Simulation summary

| compound | case | theory | remark | Mo 3d5/2 core-level binding energy relative to E_F (calibrated against one experimental peak) [eV] | ΔBE(Mo 3d5/2) vs. the substrate peak [eV] |
|---|---|---|---|---|---|
| Mo(110), with half a layer of O in threefold hollows (2×1) | Mo atom (bonded to O and 4 Cl, and to O of the surface) of intact adsorbed MoOCl4, coverage 0.89 per nm² | RPBE ΔSCF on r2SCAN+rVV10 geometries | its lab check passed, but had no case like this; partly dissociated, with a bond stretched by over 18%; at best metastable, as a reacted form is lower; about the mean of a spin-split line; less sure for a transition metal in a compound | 228.79 | 0.90 |